{"compound": "RuSrO₄", "space_group": "#13", "method": "r2SCAN", "energy of formation [eV/atom]": -1.78}
{"compound": "Pd₆Se", "space_group": "#62", "method": "r2SCAN+rVV10", "energy of formation [eV/atom]": -0.04}
{"compound": "Ga₂BaGe₂O₈", "space_group": "#14", "method": "HSE06", "energy of formation [eV/atom]": -2.12}
{"compound": "CrV2S4", "space_group": "C2/m", "method": "r2SCAN", "energy of formation [eV/atom]": -1.21}